DFT results

amorphous Si3N4 with 4.3 F and 4.3 NH per nm², etch step (*N)2(*NH)SiF + HF(g) → (*N)(*NH)SiF2 + *NH (HF breaking the Si-N back bond (to *N)), at the Si that starts bonded to F at 1.59, N at 1.69, N at 1.80 and N at 1.84 Å, whose 1.80 Å bond breaks, 1.16 nm² cell by r2SCAN+rVV10 (remark: a ligand bridges two atoms, which the equation doesn't show; its edge-sharing tetrahedra may be unusually reactive; one patch of a glass that a learned potential made; one site of one small amorphous model; the surface is metastable, as it has a lower form) → ZPE correction to ΔE_rxn (product relative to separated reactants) 0.16 eV